Calculated properties

Crystal  Space group  Case  Method  Remark  Result
Ca4H6BrCl  C2/m, #12  uniaxial strain ∥ [010]: +3%  B3PW91  -  theoretical smallest direct gap 3.174 eV
Hg2Cd2MgSe5  I-4m2, #119  +0.8% (001) biaxial strain  MS-PBEl  -  theoretical smallest direct gap 0.367 eV
half-Heusler NiTiGe  F-43m, #216  uniaxial strain ∥ [111]: +1.6%  HSEsol  -  theoretical smallest direct gap 1.742 eV; hole mass (harmonic mean over directions) 0.729 m_e; energy relative to the unstrained cell 2.987 meV/atom; uniaxial stress, positive in tension 4.327 GPa
Al4Ga2P5As  P3m1, #156  -1.5% (0001) biaxial strain  DD-RSH-CAM  -  theoretical smallest direct gap 2.820 eV; median energy of the optical transitions 5.688 eV
C6H6S6  P21/c, #14  P = 4.5 GPa  TASK  -  theoretical smallest direct gap 2.816 eV
ordered Mg0.5Cd0.5S  P3m1, #156  +1% (10-10) biaxial strain  HSE06  -  theoretical smallest direct gap 2.927 eV; hole mass (harmonic mean over directions) 0.597 m_e; energy relative to the unstrained cell 1.269 meV/atom; mean in-plane stress, positive in tension 0.844 GPa
VCoSr2O6  Fm-3m, #225  -  PBEsol  -  theoretical smallest direct gap 0.165 eV
Sn3Ge2Si7  P3m1  -  LDA  doubtful: the gap is so narrow that the bands may be crossed or inverted  theoretical smallest direct gap 0.018 eV
Zn2Cd3STe4  Cm, #8  P = 2 GPa  PBEsol  -  theoretical smallest direct gap 0.805 eV
ZrSe3  P21/m, #11  uniaxial strain ∥ [001]: -0.8%  HSE06+D3  -  theoretical smallest direct gap 1.398 eV; energy relative to the unstrained cell 0.168 meV/atom; uniaxial stress, positive in tension -0.231 GPa
TiBi2CaO6  R3, #146  P = 8 GPa  HSE06  -  theoretical smallest direct gap 4.093 eV
CaSr2Se3  Cmcm, #63  [001], [010] shear strain component = +2.25%  HSEsol  -  theoretical smallest direct gap 2.638 eV